{"formula": "the reaction Al(N(CH3)2)2(CH3)* → Al(N(CH3)2)2* + CH3* on Al-terminated D023-ZrAl3(110)", "xc": "r2SCAN+rVV10//rev-vdW-DF2", "remark": "the same calculation in rev-vdW-DF2 missed its lab check; no saddle was found on the path", "top of the proposed energy profile, referenced to the adsorbed reactant [eV]": 0.52, "E_max of the proposed path vs. gas-phase reactant [eV]": -2.49}